First-principles data

orthorhombic intermetallic MgNiCu (Cmcm)
functional: r2SCAN
total magnetic moment per atom: 0.0 μB/atom

rhombohedral cadmium zinc oxide (Cd4ZnO5) (R3m)
functional: HSE06
total magnetic moment per atom: 0.0 μB/atom

monoclinic rubidium sodium cobalt oxide (RbNa7Co2O6) (C2/m)
functional: r2SCAN+U
total magnetic moment per atom: 0.0 μB/atom

NaCaBe2(BO3)2F (Cc)
functional: r2SCAN
total magnetic moment per atom: 0.0 μB/atom

monoclinic thallium niobium telluride (TlNb12Te16) (Cm)
functional: r2SCAN+rVV10
total magnetic moment per atom: 0.0 μB/atom

tetragonal intermetallic Sc3Pt2 (P4/mbm)
functional: r2SCAN+rVV10
total magnetic moment per atom: 0.0 μB/atom

orthorhombic palladium germanide (PdGe2) (Pnnm)
functional: r2SCAN+rVV10
total magnetic moment per atom: 0.0 μB/atom

orthorhombic zirconium boride (Zr2B3) (Cmcm)
functional: r2SCAN
total magnetic moment per atom: 0.0 μB/atom